DFT results

oxygen-deficient wurtzite Zn0.67Mg0.33O (2.08% of O sites vacant, no charge compensation), stress-free, single Zn32Mg16O47 special quasirandom structure, collective polarization reversal through the hexagonal-BN-like intermediate by HSE06 on r2SCAN+rVV10 geometries → calculated band gap (at the transition state) 2.5 eV
tetragonal (P42/nmc) HfO2 with Y on 3.12% of the cation sites, Gd on 3.12% of the cation sites and compensating vacancies on 1.56% of the O sites, stress-free, one quasi-random Hf30YGdO63 cell by DFT-PBEsol (remark: not checked against measurements; 4f levels left out) → calculated band gap (counting any defect levels) 4.4 eV
wurtzite AlN doped with Zn on 6.25% of cation sites and charge-compensated by vacancies on 2.08% of the N sites, zero external stress, random alloy modelled by one Al45Zn3N47 SQS by DFT-HSE06 (remark: this method missed its lab check) → calculated band gap (counting any defect levels) 2.7 eV
polar Pca2₁ phase of HfO2 with 3.12 cat.% Ce, cell relaxed to zero stress, single Hf31CeO64 SQS, lowest-energy polarization inversion path found with no imposed uniformity, 32 f.u. by HSE06 on r2SCAN+rVV10 geometries → calculated band gap (at the transition state) 4.1 eV
rock salt AlN with Y on 4.17% of the cation sites, stress-free, one quasi-random Al46Y2N48 cell by HSE06 on r2SCAN+rVV10 geometries (remark: this method missed its lab check) → calculated band gap (counting any defect levels) 5.3 eV
polar orthorhombic (Pca21) ZrO2 with Al on 6.25% of the cation sites and compensating vacancies on 1.56% of the O sites, clamped to the polar phase's (111) plane at +1% biaxial strain, in its own lowest orientation, one quasi-random Zr30Al2O63 cell by HSE06 on r2SCAN+rVV10 geometries (remark: not checked against measurements) → calculated band gap (counting any defect levels) 5.1 eV
a (110) superlattice of rutile TiO2 and GeO2, 1 and 1 cation planes in turn, stress-free, space group Pmmm by HSE06 on r2SCAN+rVV10 geometries (remark: not checked against measurements) → calculated band gap 3.1 eV
wurtzite AlN with Ca on 4.17% of the cation sites and Si on 4.17% of the cation sites, stress-free, one quasi-random Al44Ca2Si2N48 cell by DFT (LDA) (remark: the same calculation in HSE06 missed its lab check) → calculated band gap (counting any defect levels) 3.8 eV
t-phase (P42/nmc) Hf0.5Zr0.5O2 with La and Si dopants on 12.5% and 6.25% of the cation sites and compensating vacancies on 3.12% of the O sublattice, zero external stress, random alloy modelled by one Hf13Zr13La4Si2O62 SQS by DFT-r2SCAN (remark: not checked against measurements; the tetragonal cell is distorted, and is tetragonal only on average) → calculated band gap (counting any defect levels) 4.3 eV
polar orthorhombic (Pca21) ZrO2, (001) film, +3% biaxial strain, homogeneous switching with exchange of the polar and spacer layers by HSE06 on r2SCAN+rVV10 geometries → calculated band gap (at the transition state) 5.6 eV
Pca2₁ HfO2 with 3.12% Sr on cation sites, compensated by vacancies on 1.56% of O sites, epitaxially strained to the (001) plane of the polar phase at -2% biaxial strain, in its own lowest-energy orientation, single Hf31SrO63 SQS by r2SCAN+rVV10 (remark: not checked against measurements) → calculated band gap (counting any defect levels) 4.2 eV
polar orthorhombic (Pca21) ZrO2 with La on 6.25% of the cation sites, Al on 6.25% of the cation sites and compensating vacancies on 3.12% of the O sites, stress-free, one quasi-random Zr28La2Al2O62 cell by DFT-HSE06 (remark: not checked against measurements; the polar phase is strongly distorted) → calculated band gap (counting any defect levels) 5.3 eV
non-polar orthorhombic (Pbcn) HfO2 with N on 9.38% of the anion sites and compensating vacancies on 4.69% of the O sites, variable-cell relaxation to zero stress, Hf32O55N6 supercell by HSE06 on r2SCAN+rVV10 geometries (remark: not checked against measurements) → calculated band gap (counting any defect levels) 4.0 eV
Al-doped rutile TiO2 with 2 Al replacing Ti and 1 O vacancy per 8 formula units, most stable configuration found, (101)-oriented film pseudomorphic on SnO2, P1 symmetry by DD-PBE0 on r2SCAN+rVV10 geometries (remark: not checked against measurements) → calculated band gap 3.9 eV
5-layer stack of WS2 in AbA CaC AbA BcB CbC stacking, anion positions in capital letters, lowest atomic plane first by rev-vdW-DF2 with spin-orbit coupling (remark: not checked against measurements) → calculated band gap 0.9 eV
GaN:Y (8.33 cat%), layered hexagonal structure with the layers fixed flat, +1% biaxial strain relative to the wurtzite phase's (0001) plane, one Ga44Y4N48 SQS cell by r2SCAN+rVV10 (remark: the same calculation in HSE06 missed its lab check) → calculated band gap (counting any defect levels) 2.1 eV